Computed values

Calculations on the aqueous equilibrium [Cu(C2H3O2)2(H2O)3] + C2H3O2⁻ ⇌ [Cu(C2H3O2)3(H2O)2]⁻ + H2O (ligand, in any protonation state: acetate) with LC-ωPBE-D3(BJ)/SMD//B3LYP-D4 with no outer waters (remark: the same calculation in ωB97M-V/SMD missed its lab check; the method's mean absolute error on like measurements is 10.4 log units) yield a log₁₀ K_bind (25 °C) of 3.8.
With r2SCAN, we obtain for a Ga atom (bonded to 4 O; 2.43 Å from the defect) at interstitial H (charge -1; as a hydroxyl; nearest metals Ga at 2.4 Å, Ga at 2.5 Å, Ga at 2.7 Å, Ga at 2.8 Å and In at 3.2 Å) in non-crystalline In-Ga oxide of metal composition In:Ga = 1:2 (remark: not checked against measurements; a learned potential made the glass; it may ionize in a larger cell; metals trap two of the electrons, and in HSE06 such forms are almost never as stable as charge +1; without the cell's charged background, about 0.2 eV higher per unit of positive charge; with the core hole its sign may differ) an initial-state chemical shift of the Ga 1s binding energy from its mean in the defect-free film of -0.10 eV and a change in the atom's initial-state Ga 1s binding energy on introducing the defect of -0.27 eV.
With r2SCAN+rVV10, we obtain for the reaction Si-O + H2S → Si-SH + H-O of one molecule with one Si-O bond in amorphous silicon oxycarbide with 9% C and no H (modelled as Si42C10O64) (at one 1.63 Å bond picked as typical, with the attacked Si bonded to 4 O, and the leaving O to 2 Si at an angle of 134° to the bond, at the transition state) (remark: the glass is a bond-switching model) an imaginary-mode wavenumber with the rest of the host held rigid of 515 cm⁻¹, an interatomic distance from the attacked Si center to the leaving-group O of 1.89 Å, a Si···S separation of the attacked centre and the guest molecule's S of 2.43 Å, a S(molecule)–H(transferred) distance of 1.69 Å and a d(O_leaving–H_transferred) of 1.14 Å.
Calculations on SiH2I2* dissociation into SiH2I* and I* on Si-terminated Mo3Si(110) with 14.8 preadsorbed F atoms per nm² (1.35 nm² surface supercell) with RPBE//rev-vdW-DF2 (remark: the layer has a lower arrangement that the search missed; the surface itself rearranges; counts from the reactant's rearranged layer; the top may be too high, as its layer is in a higher form than the reactant's; may include a further rebuilding of the surface; only an estimate, as no saddle converged) yield a transition-state level on the energy profile, with the gas-phase reactant as zero of 4.04 eV.
Calculations on diffusion of the interstitial O along the coincidence interface of Al3Sc(111) with N-terminated wurtzite AlN(000-1) (4:13 coincidence cell, rotation angle 13.9°, AlN strained by 3.2% and 3.2%) with PBEsol (remark: the same calculation in r2SCAN missed its lab check; an idealized interface) yield an energy change on moving the defect from bulk Al3Sc to the boundary (negative if energetically favourable) of -1.75 eV.
With PBEsol on r2SCAN geometries, we obtain for substitutional lithium on an tantalum site in a-TaB2 (average over sites) (remark: not checked against measurements; a learned potential made the glass) an energy of substitution with Li and Ta chemical potentials taken from the bulk elements of 1.12 eV.
With r2SCAN, we obtain for Se on As's site next to Si on As's site in zinc-blende GaAs (space group F-43m) (charge 0, Cs symmetry, local vibrational mode: the highest of 3) a Δω_harm (²⁸Si→³⁰Si at defect Si) of -10.7 cm⁻¹.
Calculations on the ion-pair process e⁻ + Fe(CO)3(PF3) → [Fe(CO)2(PF3)]⁻ + [CO]⁺ + e⁻ (gas phase) with r2SCAN-D4//ωB97X-D3(BJ) (remark: not checked against measurements; the double hybrid and the other functionals disagree; a ground state's spin is unsure) yield a thermodynamic threshold (T = 0 K) of 13.60 eV.
Calculations on an O atom (neighbours Zn at 1.93 Å (which has 4 O), In at 2.08 Å (5 O), In at 2.09 Å (5 O)) in amorphous In-Ga-Zn oxide (In:Ga:Zn = 3:1:1) (defect-free, quenched sample 8, 1 eV broadening, energy scale calibrated to ZnO's measured peak) with LAK with a full core hole on r2SCAN geometries (remark: such values missed their lab check; a learned potential made the glass) yield an O K-edge onset energy (σ = 0.25 Mb) of 531.29 eV, an O K-edge absorption centroid position in the 528–548 eV window of 538.52 eV, an energy of the 1st of 3 peaks in the oxygen K-edge X-ray absorption spectrum of 533.2 eV, a photon energy of O K-edge absorption peak 2 of 3 of 536.8 eV and an O K-edge photoabsorption peak location (no. 3 of 3) of 540.4 eV.
With PBEsol ΔSCF on HSE06 geometries, we obtain for an O atom (bonded to 3 Al at 1.78 to 1.93 Å; 2.3 Å from the defect's centre; 4.3 Å into the amorphous Al2O3 from the interface) at an O vacancy (charge 0; 2.6 Å into the amorphous Al2O3 from the interface) in a stack of amorphous Al2O3 on (-201) β-Ga2O3 (remark: atoms' shifts narrowly missed their lab check; one small model of the interface; the glass has partly ordered) a XPS binding-energy shift of O 1s from the same atom's defect-free value of 0.15 eV, an initial-state contribution to the O 1s core-level shift relative to the same atom without the defect of 0.44 eV and a core-hole screening contribution to the O 1s shift with respect to the same atom in the absence of the defect of -0.29 eV.
With ωB97M-V//ωB97X-D3(BJ), we obtain for the reactant complex of the gas-phase ligand exchange WH2Cp2 + Al(N(CH3)2)3 → WH(N(CH3)2)Cp2 + AlH(N(CH3)2)2 (singlet state) (remark: not checked against measurements) a relative enthalpy ΔH at 298 K (isolated reactants taken as zero) of -63.0 kJ mol⁻¹.
With optB88-vdW//rev-vdW-DF2, we obtain for the elementary step H2* → 2H* on Ru(0001) in the presence of 5.9 C2H5* per nm² (1.02 nm² surface supercell) (remark: the same calculation in rev-vdW-DF2 missed its lab check on clean surfaces' barriers; any barrier to entering the layer is left out; no saddle, as the path falls straight to the products) an energy of the highest point on the proposed path relative to the gas-phase reactant of -0.05 eV.
With HSE06-D3(BJ)//r2SCAN+rVV10, we obtain for the ligand transfer F* + GeCl4 → Cl* + GeFCl3, which hands Cl to a top Al atom (originally bonded to 2 O and 2 F) on am-Al2O3 with 7.2 F per nm² of surface (surface unit cell of 1.11 nm²) (remark: r2SCAN+rVV10 missed its lab check on barriers; a lower path may exist; one patch of a glass that a learned potential made; the surface is metastable, as it has a lower form) an energy barrier from the adsorbed state of 0.91 eV, an ETS − E_separated reactants of 0.19 eV, an activation energy of the reverse reaction, measured from the adsorbed products of 0.33 eV and a highest overall barrier between any state and a later state, with the desorption step counted of 1.02 eV.
With transition-state theory on RPBE, we obtain for a single Ta adatom at a B step (with a triangular microfacet) of Pd(111) (remark: the same calculation in r2SCAN+rVV10 missed its lab check on barriers; the adatom is metastable, as it's lower once it enters or rearranges the surface; the slab's magnetism may be an artefact; the prefactor is assumed, and may be tenfold off) a jump rate per path parallel to the step at its foot, 25 °C of 2.1e+09 s⁻¹, a jump rate per path parallel to the step at its foot, 100 °C of 1.3e+10 s⁻¹, a jump rate per path parallel to the step at its foot, 250 °C of 1.2e+11 s⁻¹ and a jump rate per path parallel to the step at its foot, 400 °C of 4.1e+11 s⁻¹.
With PBEsol, we obtain for ZrO2 (monoclinic, P21/c) with an Se anion-site fraction of 3.12% (fully relaxed Zr32O62Se2 supercell) (remark: not checked against measurements) a mean high-frequency relative permittivity of 5.70.
Calculations on Si-substituted Al site at the metastable Al-terminal θ-CuAl2(001)–Ta-terminal WC-type TaN(0001) coincidence-lattice interface (1 solute per 1.08 nm², 3:15 surface unit cell match, twist angle 15°, TaN strain 0.1% and -3.7%) with PBEsol (remark: the same calculation in r2SCAN missed its lab check; an idealized interface, with no sites tried inside the TaN; the clean interface may be only metastable; the fracture surfaces are metastable; the conductor would break within itself first) yield a free-surface minus interface segregation energy per solute atom (Rice-Wang, negative = embrittling), with the solute on the CuAl2 fracture surface of -0.26 eV.